DFT results

In2S2Se (C2), (100) surface, 14.8 Å film; rVV10; ionization energy 6.02 eV
Zr3HfSi4S4 (#107); DFT-LDA; theoretical gap between filled and empty levels 0.000 eV